DFT results

The initial uptake of HfCl4 after the inhibitor acetylacetone (enol) (100 Pa; a layer with a one-molecule gap in each cell wherever it stays) on bare TiN(100) versus amorphous SiO2 with 4.1 OH per nm² (precursor at 10 Pa) was studied in transition-state theory on r2SCAN+rVV10 (no better than guessing on published processes) (remark: this method missed its lab check on sticking probabilities; first steps on ideal surfaces, not a film's selectivity; one patch of a glass that a learned potential made; the slab has a lower form; this approach missed its lab check on selectivity; uptake on TiN(100) is rough), where its log₁₀ of the uptake-rate ratio of TiN(100) to SiO2 at 150 °C equals 0.0, its log₁₀ of the uptake-rate ratio of TiN(100) to SiO2 at 250 °C equals 0.0 and its log₁₀ of the uptake-rate ratio of TiN(100) to SiO2 at 350 °C equals 0.0.